DFT results

| compound | case | method | remark | ground-state Bader charge of Br [e] | QTAIM charge of Br in the presence of the core hole, including the hole's charge [e] | gain in QTAIM electron population of the adsorbate due to the core hole (exaggerates the charge transfer) |
|---|---|---|---|---|---|---|
| clean p(2×2)-reconstructed Si0.5Ge0.5(100) surface with asymmetric dimers | Br atom (bonded to Si of the surface) of reacted HBr (split into Br (on Si) and H (on Ge)), 0.82 nm⁻² coverage | r2SCAN on r2SCAN+rVV10 geometries | one random arrangement of the alloy; other products may be lower | -0.68 | 0.02 | 0.30 |